Relaxed structures from a DFT study of Ti on S's site in free-standing monolayer 1T-HfS2

They can include metastable forms and reference structures, such as a clean host or a free molecule. Learned potentials proposed many of the starting structures, and made any amorphous part.

A slab (Hf36S71Ti, net moment 2 μB), relaxed in HSE06:
108
Lattice="21.8967 0 0 -10.9484 18.9631 0 0 0 19" pbc="T T F"
S 19.974 0.997 7.613
S 1.881 1.112 7.921
S 0.079 4.234 7.92
S 18.147 4.23 7.938
S 10.912 16.761 7.938
S 16.371 1.059 8.022
S 7.278 16.808 8.022
S 5.498 1.089 8.123
S 3.693 4.239 8.106
S 14.568 4.214 8.123
S -1.825 7.377 8.05
S 1.867 7.378 8.123
S 16.399 7.373 8.101
S -3.659 10.532 8.116
S 0.01 10.535 8.128
S 14.581 10.526 8.14
S -5.482 13.689 8.116
S -1.823 13.696 8.138
S 9.108 13.669 8.123
S 12.76 13.675 8.101
S -7.297 16.854 8.05
S -3.645 16.865 8.129
S 3.641 16.851 8.12
S 9.128 1.073 8.175
S 12.759 1.064 8.152
S 7.299 4.227 8.206
S 10.938 4.22 8.198
S 5.486 7.368 8.206
S 9.116 7.37 8.221
S 12.754 7.368 8.177
S 3.668 10.529 8.175
S 7.299 10.524 8.198
S 10.933 10.522 8.177
S 1.832 13.694 8.154
S 5.477 13.678 8.152
S 0.002 16.863 8.154
Hf 21.837 0.057 9.079
Hf 20.092 3.08 9.08
Hf 18.329 0.047 9.325
Hf 1.868 3.186 9.381
Hf 16.452 3.14 9.465
Hf -0.024 6.304 9.461
Hf 18.261 6.274 9.47
Hf -1.837 9.469 9.533
Hf -5.491 15.798 9.534
Hf 5.494 15.841 9.536
Hf 9.121 15.838 9.465
Hf 12.739 15.838 9.47
Hf -7.326 18.951 9.461
Hf 3.693 18.961 9.536
Hf 10.964 0 9.596
Hf 5.49 3.15 9.609
Hf 9.139 3.159 9.631
Hf 12.796 3.153 9.602
Hf 3.648 6.34 9.609
Hf 10.961 6.323 9.639
Hf 14.616 6.306 9.571
Hf 1.817 9.481 9.569
Hf 5.481 9.495 9.631
Hf 9.131 9.492 9.64
Hf 12.778 9.484 9.597
Hf 16.419 9.461 9.557
Hf -3.663 12.634 9.557
Hf -0.002 12.64 9.571
Hf 14.578 12.649 9.558
Hf 3.657 12.655 9.596
Hf 7.304 12.665 9.602
Hf 10.944 12.665 9.572
Hf -1.827 15.802 9.571
Hf 1.833 15.807 9.584
Hf -3.654 18.956 9.569
Hf 7.304 6.324 9.661
S 18.378 2.134 10.832
S -1.792 5.081 10.785
S -9.269 18.031 10.785
S 9.212 18.009 10.832
S 3.531 2.093 10.923
S 1.753 5.172 10.923
S 16.478 5.236 10.941
S -3.633 8.37 10.945
S -0.022 8.366 10.949
S -7.341 14.792 10.945
S 10.949 14.812 10.941
S -5.539 17.922 10.949
S 5.582 17.972 10.913
S 7.272 2.087 11.04
S 10.963 2.098 11.047
S 14.668 2.101 10.972
S 12.807 5.259 11.041
S 3.619 8.415 11.041
S 14.618 8.419 11.012
S -5.48 11.585 10.984
S -1.835 11.564 10.982
S 1.814 11.578 11.011
S 5.473 11.606 11.047
S 9.133 11.622 11.041
S 12.775 11.61 11.012
S -0.005 14.746 11.006
S -3.676 14.752 10.982
S 3.673 14.774 11.002
S 7.329 14.813 10.972
S -1.839 17.905 11.01
S 1.858 17.917 11.002
S 5.441 5.248 11.054
S 9.129 5.258 11.078
S 7.294 8.437 11.078
S 10.963 8.437 11.061
Ti 20.662 1.394 11.387

A slab (Hf36S71Ti, charge -1, net moment 1 μB), relaxed in HSE06:
108
Lattice="21.8967 0 0 -10.9484 18.9631 0 0 0 19" pbc="T T F"
S 19.95 0.982 7.606
S 1.893 1.088 7.903
S 18.162 4.221 7.903
S 0.064 4.255 7.903
S 10.912 16.779 7.903
S 16.376 1.044 8.014
S -1.831 7.378 8.038
S -7.299 16.849 8.038
S 7.267 16.82 8.014
S 5.495 1.078 8.097
S 12.761 1.053 8.137
S 3.668 4.225 8.058
S 14.569 4.207 8.094
S 1.856 7.381 8.097
S 12.754 7.365 8.139
S 16.403 7.37 8.079
S -3.658 10.532 8.105
S 0.003 10.535 8.119
S 10.931 10.523 8.139
S 14.584 10.527 8.114
S -5.481 13.69 8.105
S -1.825 13.695 8.135
S 5.468 13.685 8.137
S 9.104 13.674 8.094
S 12.759 13.681 8.079
S 3.637 16.849 8.116
S -3.647 16.859 8.119
S 9.125 1.061 8.154
S 7.292 4.22 8.166
S 10.936 4.211 8.16
S 5.476 7.365 8.166
S 9.111 7.367 8.176
S 3.656 10.533 8.154
S 7.29 10.526 8.16
S 1.825 13.695 8.15
S 0 16.857 8.15
Hf 21.809 0.089 9.101
Hf 20.105 3.039 9.1
Hf 18.35 0.059 9.356
Hf 16.477 3.131 9.437
Hf 1.822 3.159 9.36
Hf 18.266 6.246 9.45
Hf -0.03 6.279 9.443
Hf 9.125 15.865 9.437
Hf 12.717 15.857 9.449
Hf -7.35 18.957 9.443
Hf 14.652 0.005 9.532
Hf 14.62 6.295 9.536
Hf -1.839 9.456 9.529
Hf 16.418 9.454 9.538
Hf 10.937 12.674 9.536
Hf 14.572 12.652 9.538
Hf -5.503 15.803 9.529
Hf 5.506 15.846 9.532
Hf 10.96 0 9.585
Hf 5.46 3.147 9.565
Hf 12.804 3.147 9.571
Hf 9.129 3.156 9.596
Hf 3.631 6.315 9.565
Hf 7.292 6.317 9.611
Hf 10.957 6.317 9.594
Hf 1.812 9.466 9.556
Hf 5.473 9.489 9.596
Hf 9.125 9.491 9.594
Hf 12.773 9.481 9.561
Hf -3.667 12.632 9.551
Hf -0.004 12.635 9.57
Hf 3.655 12.652 9.585
Hf 7.303 12.675 9.571
Hf -1.832 15.803 9.57
Hf 1.839 15.811 9.586
Hf -3.669 18.96 9.556
S 18.36 2.15 10.842
S -1.795 5.081 10.785
S -9.27 18.029 10.785
S 9.217 17.986 10.842
S 3.526 2.096 10.901
S 1.754 5.166 10.901
S 16.467 5.236 10.919
S -3.642 8.36 10.932
S -0.022 8.362 10.937
S -7.354 14.789 10.932
S 10.944 14.804 10.92
S -5.542 17.923 10.937
S 5.577 17.969 10.919
S 7.261 2.096 11.011
S 10.956 2.104 11.02
S 14.663 2.11 10.961
S 5.436 5.245 11.014
S 9.122 5.259 11.036
S 12.8 5.259 11.004
S 3.621 8.401 11.011
S 7.291 8.431 11.036
S 10.955 8.432 11.022
S 14.608 8.414 10.981
S -5.489 11.58 10.968
S -1.841 11.56 10.977
S 1.815 11.572 11.001
S 5.475 11.597 11.02
S 9.13 11.616 11.004
S 12.766 11.605 10.981
S -3.682 14.749 10.977
S -0.009 14.744 11.005
S 3.673 14.768 10.997
S 7.335 14.804 10.962
S -1.844 17.909 11.001
S 1.853 17.921 10.997
Ti 20.615 1.367 11.394

A slab (Hf36S71Ti, charge -2), relaxed in HSE06:
108
Lattice="21.8967 0 0 -10.9484 18.9631 0 0 0 19" pbc="T T F"
S 19.961 0.989 7.626
S 1.902 1.082 7.926
S 18.18 4.236 7.901
S 0.064 4.267 7.925
S 10.934 16.786 7.902
S 16.366 1.026 7.994
S 7.246 16.821 7.994
S 12.761 1.044 8.136
S 5.502 1.076 8.121
S 3.678 4.23 8.07
S 14.583 4.201 8.076
S -1.825 7.386 8.059
S 1.858 7.388 8.121
S 12.762 7.37 8.128
S 16.419 7.377 8.082
S -3.65 10.537 8.133
S 10.938 10.528 8.129
S 14.596 10.535 8.125
S -5.473 13.695 8.133
S 5.46 13.69 8.137
S 9.105 13.69 8.077
S 12.774 13.692 8.083
S -7.289 16.85 8.06
S 3.632 16.846 8.13
S 9.126 1.054 8.169
S 7.291 4.218 8.174
S 10.936 4.209 8.154
S 5.474 7.366 8.174
S 9.112 7.368 8.168
S 0.004 10.538 8.15
S 3.652 10.537 8.169
S 7.288 10.527 8.155
S -1.824 13.696 8.164
S 1.822 13.695 8.171
S -3.646 16.858 8.151
S -0.002 16.854 8.171
Hf 21.762 0.1 9.167
Hf 20.092 2.994 9.166
Hf 18.352 0.06 9.404
Hf 1.806 3.15 9.351
Hf 16.557 3.083 9.434
Hf 9.124 15.958 9.435
Hf 3.574 -0.002 9.46
Hf 14.68 0.02 9.532
Hf 18.268 6.212 9.46
Hf -0.04 6.256 9.459
Hf 14.642 6.266 9.514
Hf 10.923 12.709 9.515
Hf 5.533 15.863 9.533
Hf 12.689 15.875 9.461
Hf 7.278 -0.001 9.583
Hf 10.973 0.005 9.602
Hf 5.459 3.145 9.578
Hf 12.848 3.144 9.552
Hf 9.147 3.158 9.598
Hf 3.628 6.315 9.578
Hf 7.297 6.32 9.61
Hf 10.971 6.317 9.576
Hf -1.838 9.445 9.562
Hf 16.42 9.445 9.557
Hf 1.813 9.464 9.583
Hf 5.484 9.503 9.598
Hf 9.132 9.504 9.577
Hf 12.777 9.484 9.556
Hf -3.668 12.631 9.581
Hf 0.001 12.638 9.598
Hf 3.666 12.661 9.602
Hf 7.323 12.716 9.553
Hf 14.565 12.658 9.557
Hf -5.512 15.809 9.563
Hf -1.828 15.806 9.599
Hf 1.853 15.819 9.606
S -1.795 5.099 10.82
S -9.255 18.02 10.821
S 3.525 2.109 10.918
S 18.364 2.152 10.861
S 1.764 5.159 10.918
S 16.464 5.228 10.925
S -3.648 8.356 10.949
S -7.36 14.786 10.95
S 10.935 14.805 10.926
S 5.567 17.963 10.947
S 9.221 17.988 10.862
S 7.269 2.105 11.023
S 10.967 2.114 11.019
S 14.661 2.111 10.963
S 5.446 5.251 11.023
S 9.135 5.267 11.033
S 12.81 5.259 10.988
S -0.016 8.363 10.963
S 3.633 8.403 11.023
S 7.304 8.437 11.033
S 10.957 8.433 11.01
S 14.603 8.404 10.974
S -5.494 11.577 10.989
S -1.838 11.562 11.006
S 1.822 11.576 11.025
S 5.49 11.601 11.02
S 9.135 11.624 10.989
S 12.755 11.605 10.975
S -0.005 14.746 11.029
S -3.679 14.75 11.007
S 3.679 14.77 11.01
S 7.334 14.802 10.964
S -5.539 17.928 10.964
S -1.837 17.914 11.025
S 1.858 17.925 11.01
Ti 20.475 1.286 11.374

A slab (Hf36S71Ti, charge +2, net moment 2 μB), relaxed in rev-vdW-DF2:
108
Lattice="21.7761 0 0 -10.888 18.8586 0 0 0 19" pbc="T T F"
S 0 4.283 7.616
S 1.788 0.99 7.797
S 19.988 0.99 7.797
S 3.731 4.277 7.847
S 18.044 4.278 7.846
S -1.874 7.384 7.906
S 1.874 7.384 7.906
S 10.888 16.585 7.915
S 5.454 1.067 7.971
S 16.322 1.067 7.97
S 5.508 7.372 8.049
S 16.267 7.373 8.049
S 0 10.496 8.001
S -1.827 13.625 8.039
S 1.827 13.625 8.039
S -7.276 16.706 8.001
S 7.276 16.706 8.001
S -3.634 16.765 8.024
S 0 16.778 8.041
S 3.634 16.765 8.024
S 9.078 1.076 8.052
S 12.698 1.076 8.052
S 7.276 4.22 8.07
S 10.888 4.22 8.114
S 14.5 4.22 8.07
S -3.671 10.484 8.055
S 3.67 10.484 8.055
S 7.285 10.466 8.137
S 14.491 10.466 8.137
S -5.471 13.596 8.073
S 5.471 13.596 8.073
S 9.087 13.572 8.113
S 12.69 13.572 8.113
S 9.085 7.346 8.154
S 12.69 7.346 8.154
S 10.888 10.459 8.176
Hf 1.836 3.165 8.956
Hf 19.94 3.165 8.954
Hf 10.888 18.639 9.124
Hf -0.001 6.338 9.158
Hf 5.443 3.147 9.446
Hf 16.333 3.147 9.445
Hf 3.689 6.328 9.362
Hf 18.086 6.328 9.362
Hf -1.815 9.461 9.442
Hf 1.815 9.46 9.442
Hf -7.247 18.845 9.353
Hf 7.247 18.845 9.353
Hf 7.259 0.005 9.456
Hf 10.888 0.006 9.5
Hf 14.517 0.005 9.455
Hf 9.073 3.143 9.533
Hf 12.703 3.143 9.533
Hf -3.625 12.584 9.501
Hf 0 12.59 9.468
Hf 3.625 12.584 9.501
Hf -9.032 15.649 9.524
Hf 9.032 15.65 9.524
Hf -5.429 15.715 9.467
Hf -1.81 15.726 9.484
Hf 1.811 15.726 9.483
Hf 5.429 15.715 9.467
Hf 7.279 6.283 9.573
Hf 10.888 6.283 9.607
Hf 14.497 6.283 9.573
Hf -5.445 9.444 9.568
Hf 5.445 9.444 9.568
Hf 9.076 9.422 9.633
Hf 12.7 9.423 9.633
Hf 7.25 12.548 9.57
Hf 10.888 12.549 9.615
Hf 14.527 12.548 9.57
S 3.407 2.148 10.699
S 18.37 2.149 10.699
S -1.739 5.14 10.726
S 1.738 5.14 10.726
S 0 8.272 10.799
S -9.16 17.909 10.777
S 9.161 17.91 10.776
S 7.189 2.094 10.925
S 14.588 2.094 10.925
S 5.354 5.221 10.909
S 16.423 5.221 10.909
S -3.578 8.33 10.904
S 3.578 8.329 10.905
S -1.799 11.504 10.923
S 1.799 11.504 10.923
S -3.634 14.687 10.937
S 0 14.671 10.929
S 3.634 14.687 10.936
S -1.839 17.824 10.927
S 1.839 17.824 10.927
S -5.506 17.855 10.875
S 5.506 17.855 10.875
S 10.888 2.086 10.972
S 9.05 5.214 11.025
S 12.726 5.214 11.025
S 7.223 8.364 11.034
S 14.553 8.364 11.034
S -5.415 11.534 11.001
S 5.415 11.534 11
S -7.246 14.705 10.977
S 7.246 14.705 10.977
S 10.888 14.709 10.983
S 10.888 8.367 11.075
S 9.056 11.537 11.056
S 12.72 11.537 11.056
Ti -0.001 3.694 11.384

A slab (Hf36S71Ti, charge +1, net moment 3 μB), relaxed in rev-vdW-DF2:
108
Lattice="21.7761 0 0 -10.888 18.8586 0 0 0 19" pbc="T T F"
S 19.864 0.991 7.648
S 1.876 1.093 7.835
S 0.07 4.221 7.836
S 18.026 4.24 7.874
S 10.871 16.634 7.876
S 16.264 1.053 7.964
S 3.728 4.247 8.006
S -1.831 7.342 8.015
S -7.26 16.745 8.015
S 7.229 16.701 7.965
S 5.484 1.089 8.061
S 9.08 1.073 8.13
S 12.68 1.069 8.11
S 14.469 4.208 8.091
S 1.87 7.347 8.061
S 16.305 7.339 8.096
S -3.65 10.472 8.099
S 0.005 10.476 8.086
S 3.655 10.47 8.13
S 14.499 10.467 8.141
S -5.458 13.605 8.1
S -1.821 13.616 8.103
S 1.818 13.61 8.107
S 5.451 13.59 8.11
S 9.065 13.57 8.092
S 12.693 13.595 8.096
S -3.628 16.768 8.086
S -0.007 16.77 8.107
S 3.612 16.753 8.07
S 7.275 4.215 8.163
S 10.881 4.208 8.173
S 5.473 7.336 8.162
S 9.078 7.337 8.203
S 12.686 7.335 8.172
S 7.271 10.462 8.172
S 10.88 10.462 8.172
Hf 19.947 3.131 8.996
Hf 10.871 18.854 8.996
Hf 1.926 3.208 9.238
Hf 7.238 18.847 9.278
Hf 16.325 3.148 9.419
Hf -0.004 6.291 9.405
Hf 9.074 15.712 9.422
Hf -7.258 18.851 9.405
Hf 18.148 6.266 9.475
Hf -1.821 9.423 9.511
Hf 1.809 9.434 9.533
Hf -0.007 12.57 9.548
Hf -5.453 15.713 9.512
Hf -1.819 15.71 9.548
Hf 1.809 15.712 9.543
Hf 5.437 15.713 9.503
Hf 12.684 15.726 9.476
Hf -3.628 18.851 9.534
Hf 3.623 18.853 9.503
Hf 5.487 3.134 9.577
Hf 9.094 3.148 9.612
Hf 12.713 3.138 9.6
Hf 3.648 6.329 9.579
Hf 7.27 6.292 9.648
Hf 10.896 6.29 9.649
Hf 14.522 6.286 9.583
Hf 5.46 9.447 9.613
Hf 9.081 9.434 9.649
Hf 12.705 9.432 9.622
Hf 16.328 9.42 9.57
Hf -3.638 12.567 9.552
Hf 3.626 12.572 9.568
Hf 7.261 12.585 9.599
Hf 10.888 12.578 9.583
Hf 14.507 12.574 9.572
Hf -0.002 18.855 9.568
S -1.756 5.022 10.747
S -9.231 17.971 10.748
S 18.288 2.104 10.771
S 9.151 17.928 10.772
S 3.495 2.101 10.856
S 1.752 5.119 10.856
S 16.392 5.182 10.946
S -0.013 8.306 10.931
S 10.87 14.747 10.948
S -5.516 17.837 10.932
S 5.535 17.864 10.884
S 7.229 2.072 11.029
S 10.897 2.078 11.045
S 14.591 2.086 10.958
S 5.407 5.218 11.037
S -3.6 8.318 10.963
S 3.594 8.367 11.029
S 14.543 8.369 11.044
S -5.442 11.525 11.011
S -1.818 11.497 10.984
S 1.802 11.51 11
S 5.434 11.541 11.045
S 12.705 11.553 11.044
S -7.299 14.725 10.963
S -3.655 14.679 10.984
S -0.005 14.665 10.996
S 3.645 14.691 10.988
S 7.287 14.736 10.959
S -1.833 17.807 11
S 1.842 17.813 10.988
S 9.075 5.224 11.088
S 12.739 5.224 11.059
S 7.247 8.39 11.088
S 10.9 8.389 11.092
S 9.078 11.564 11.059
Ti 20.507 1.361 11.352

A slab (Hf36S71Ti, net moment 2 μB), relaxed in rev-vdW-DF2:
108
Lattice="21.7761 0 0 -10.888 18.8586 0 0 0 19" pbc="T T F"
S 19.852 0.984 7.621
S 1.861 1.095 7.882
S 0.064 4.208 7.882
S 18.039 4.215 7.909
S 10.855 16.658 7.909
S 16.263 1.043 7.984
S 3.719 4.242 8.032
S -1.826 7.333 8.035
S 7.22 16.706 7.984
S -7.265 16.754 8.035
S 5.475 1.083 8.089
S 9.08 1.066 8.15
S 12.683 1.059 8.125
S 14.478 4.193 8.094
S 1.861 7.342 8.089
S 16.313 7.331 8.094
S -3.645 10.47 8.11
S 0.002 10.475 8.109
S 3.649 10.473 8.149
S 14.503 10.469 8.135
S -5.458 13.61 8.11
S -1.821 13.617 8.124
S 1.816 13.615 8.134
S 5.444 13.598 8.125
S 9.056 13.585 8.094
S 12.69 13.605 8.094
S -3.63 16.766 8.109
S -0.004 16.767 8.134
S 3.611 16.753 8.095
S 7.271 4.211 8.174
S 10.882 4.201 8.174
S 5.468 7.334 8.173
S 9.075 7.335 8.199
S 12.688 7.33 8.164
S 7.264 10.466 8.173
S 10.877 10.467 8.163
Hf 21.717 0.029 9.058
Hf 19.957 3.077 9.058
Hf 18.182 0.02 9.327
Hf 1.924 3.206 9.284
Hf 16.352 3.12 9.448
Hf -0.019 6.273 9.442
Hf 9.063 15.744 9.448
Hf -7.279 18.849 9.442
Hf 18.152 6.239 9.487
Hf -1.83 9.413 9.537
Hf -5.466 15.711 9.536
Hf 5.457 15.743 9.52
Hf 12.664 15.743 9.488
Hf 3.659 18.856 9.52
Hf 10.9 -0.002 9.59
Hf 5.489 3.134 9.597
Hf 9.103 3.146 9.619
Hf 12.731 3.135 9.599
Hf 3.644 6.33 9.596
Hf 10.906 6.291 9.639
Hf 14.535 6.268 9.576
Hf 1.805 9.432 9.554
Hf 9.087 9.443 9.639
Hf 12.708 9.432 9.606
Hf 16.323 9.407 9.574
Hf 5.461 9.453 9.619
Hf -3.647 12.562 9.566
Hf -0.006 12.569 9.571
Hf 3.634 12.584 9.59
Hf 7.265 12.601 9.599
Hf 10.881 12.597 9.576
Hf 14.494 12.576 9.574
Hf -1.82 15.711 9.571
Hf 1.818 15.717 9.578
Hf -3.631 18.849 9.555
Hf 7.274 6.295 9.653
S 18.264 2.121 10.83
S -1.762 5.024 10.792
S 9.154 17.9 10.83
S -9.233 17.964 10.792
S 3.503 2.103 10.893
S 1.758 5.126 10.893
S 5.545 17.869 10.927
S 7.234 2.075 11.046
S 14.586 2.085 10.982
S 16.384 5.194 10.962
S -3.608 8.316 10.974
S -0.015 8.309 10.955
S 3.599 8.37 11.045
S 14.537 8.368 11.038
S -5.45 11.521 11.015
S -1.824 11.496 11.002
S 1.803 11.51 11.021
S 12.701 11.548 11.038
S -7.305 14.719 10.973
S -3.659 14.674 11.002
S -0.008 14.663 11.021
S 3.65 14.692 11.011
S 7.284 14.732 10.982
S 10.876 14.735 10.962
S -5.514 17.834 10.955
S -1.833 17.808 11.022
S 1.846 17.817 11.011
S 10.901 2.085 11.057
S 5.414 5.222 11.051
S 9.081 5.228 11.088
S 12.739 5.225 11.058
S 7.253 8.394 11.088
S 10.902 8.39 11.083
S 5.441 11.541 11.057
S 9.08 11.563 11.058
Ti 20.448 1.329 11.379

A slab (Hf36S71Ti, charge -1, net moment 1 μB), relaxed in rev-vdW-DF2:
108
Lattice="21.7761 0 0 -10.888 18.8586 0 0 0 19" pbc="T T F"
S 19.859 0.988 7.616
S 1.855 1.089 7.903
S 0.056 4.205 7.902
S 18.043 4.219 7.932
S 10.861 16.659 7.932
S 16.26 1.039 7.992
S 3.714 4.239 8.038
S 7.215 16.705 7.993
S 5.473 1.079 8.104
S 12.688 1.054 8.139
S 14.486 4.192 8.097
S -1.828 7.335 8.053
S 1.856 7.344 8.103
S 16.321 7.334 8.112
S -3.642 10.471 8.138
S -0.003 10.476 8.132
S -5.456 13.612 8.138
S 5.442 13.604 8.14
S 9.059 13.592 8.097
S 12.697 13.61 8.113
S -7.265 16.752 8.054
S -3.632 16.761 8.133
S 3.612 16.753 8.119
S 9.081 1.059 8.159
S 7.267 4.207 8.175
S 10.883 4.199 8.175
S 5.462 7.334 8.175
S 9.076 7.336 8.198
S 12.693 7.332 8.169
S 3.643 10.478 8.159
S 7.263 10.469 8.175
S 10.881 10.47 8.17
S 14.506 10.471 8.155
S -1.821 13.616 8.152
S 1.813 13.616 8.154
S -0.004 16.763 8.154
Hf 21.676 0.041 9.101
Hf 19.947 3.036 9.101
Hf 1.915 3.201 9.291
Hf 18.195 0.027 9.35
Hf 14.568 0.004 9.544
Hf 16.381 3.102 9.469
Hf 18.155 6.215 9.511
Hf -0.032 6.252 9.459
Hf 5.473 15.757 9.544
Hf 9.062 15.778 9.469
Hf 12.645 15.758 9.511
Hf -7.305 18.849 9.459
Hf 10.908 -0.001 9.607
Hf 5.485 3.129 9.601
Hf 9.112 3.143 9.619
Hf 12.754 3.13 9.6
Hf 3.637 6.329 9.601
Hf 7.27 6.293 9.648
Hf 10.909 6.288 9.636
Hf 14.545 6.252 9.579
Hf -1.828 9.401 9.567
Hf 1.803 9.426 9.569
Hf 9.085 9.447 9.636
Hf 12.708 9.433 9.617
Hf 16.326 9.4 9.597
Hf 5.463 9.463 9.619
Hf -3.648 12.562 9.595
Hf -0.002 12.57 9.598
Hf 3.639 12.59 9.607
Hf 7.273 12.623 9.601
Hf 10.872 12.613 9.579
Hf 14.488 12.581 9.597
Hf -5.475 15.718 9.567
Hf -1.818 15.715 9.598
Hf 1.829 15.724 9.605
Hf -3.638 18.85 9.569
S -1.761 5.03 10.821
S -9.228 17.962 10.821
S 3.504 2.109 10.908
S 18.26 2.118 10.864
S 1.763 5.123 10.908
S 9.149 17.898 10.865
S 14.577 2.085 11.005
S 16.378 5.191 10.988
S -3.614 8.312 10.998
S -0.012 8.305 10.977
S 14.531 8.361 11.05
S -5.454 11.519 11.038
S -1.823 11.494 11.029
S 1.807 11.507 11.039
S -7.311 14.716 10.999
S -3.66 14.676 11.029
S -0.008 14.663 11.046
S 3.651 14.69 11.035
S 7.279 14.725 11.005
S 10.869 14.732 10.988
S -5.516 17.839 10.977
S -1.833 17.813 11.039
S 1.845 17.819 11.035
S 5.545 17.869 10.956
S 7.233 2.079 11.053
S 10.9 2.089 11.065
S 5.418 5.223 11.054
S 9.08 5.229 11.087
S 12.737 5.224 11.06
S 3.603 8.368 11.053
S 7.254 8.392 11.087
S 10.896 8.386 11.085
S 5.444 11.538 11.066
S 12.692 11.546 11.05
S 9.078 11.562 11.061
Ti 20.413 1.31 11.384

A slab (Hf36S71Ti, charge -2), relaxed in rev-vdW-DF2:
108
Lattice="21.7761 0 0 -10.888 18.8586 0 0 0 19" pbc="T T F"
S 19.844 0.979 7.618
S 1.875 1.072 7.896
S 0.051 4.231 7.896
S 18.06 4.217 7.895
S 10.867 16.675 7.895
S 16.267 1.023 7.991
S 3.674 4.217 8.025
S -1.829 7.34 8.048
S -7.26 16.748 8.047
S 7.206 16.719 7.991
S 12.693 1.043 8.137
S 5.472 1.071 8.097
S 14.49 4.187 8.073
S 1.849 7.346 8.098
S 12.691 7.329 8.139
S 16.325 7.335 8.092
S -3.638 10.474 8.135
S -0.005 10.478 8.137
S 10.878 10.47 8.139
S 14.51 10.472 8.135
S -5.451 13.614 8.135
S 5.435 13.614 8.137
S 9.057 13.6 8.074
S 12.7 13.613 8.092
S -3.631 16.758 8.136
S 3.611 16.753 8.126
S 9.078 1.048 8.155
S 7.255 4.199 8.157
S 10.879 4.19 8.151
S 5.449 7.327 8.157
S 9.069 7.331 8.171
S 3.632 10.481 8.155
S 7.254 10.47 8.151
S -1.819 13.618 8.16
S 1.81 13.619 8.165
S -0.003 16.76 8.165
Hf 21.656 0.067 9.132
Hf 19.96 3.004 9.13
Hf 1.851 3.165 9.312
Hf 18.216 0.04 9.385
Hf 16.41 3.092 9.445
Hf -0.041 6.23 9.447
Hf 9.07 15.811 9.447
Hf -7.329 18.851 9.446
Hf 14.551 6.242 9.547
Hf 18.162 6.187 9.486
Hf 10.866 12.624 9.547
Hf 12.626 15.777 9.486
Hf 10.907 0.001 9.61
Hf 14.584 0.014 9.552
Hf 5.451 3.124 9.579
Hf 9.104 3.14 9.602
Hf 12.766 3.125 9.579
Hf 3.618 6.302 9.579
Hf 7.259 6.286 9.618
Hf 10.908 6.284 9.603
Hf -1.828 9.393 9.573
Hf 1.8 9.414 9.577
Hf 9.081 9.448 9.604
Hf 12.704 9.431 9.587
Hf 16.327 9.393 9.582
Hf 5.457 9.458 9.602
Hf -3.65 12.56 9.597
Hf -0.001 12.568 9.609
Hf 3.64 12.589 9.61
Hf 7.275 12.637 9.579
Hf 14.483 12.586 9.582
Hf -5.482 15.723 9.572
Hf -1.819 15.717 9.608
Hf 1.84 15.73 9.619
Hf 5.491 15.766 9.553
Hf -3.65 18.854 9.577
S -1.769 5.035 10.832
S -9.225 17.951 10.832
S 3.498 2.105 10.913
S 18.258 2.138 10.874
S 1.758 5.119 10.913
S 9.166 17.888 10.875
S 7.224 2.089 11.043
S 14.579 2.098 11.005
S 5.414 5.221 11.035
S 12.736 5.227 11.032
S 16.372 5.19 10.967
S -3.623 8.302 10.988
S -0.015 8.302 10.978
S 3.607 8.354 11.042
S 14.523 8.357 11.023
S -5.463 11.514 11.027
S -1.828 11.492 11.034
S 1.811 11.505 11.046
S 12.684 11.542 11.023
S 9.08 11.56 11.032
S -7.324 14.713 10.988
S -3.664 14.673 11.034
S 3.657 14.687 11.043
S 7.29 14.719 11.005
S 10.867 14.726 10.967
S -5.521 17.837 10.977
S -1.833 17.817 11.046
S 1.845 17.825 11.043
S 5.548 17.871 10.973
S 10.898 2.098 11.051
S 9.077 5.231 11.062
S 7.254 8.388 11.062
S 10.892 8.384 11.058
S 5.451 11.532 11.051
S -0.009 14.663 11.058
Ti 20.388 1.295 11.382
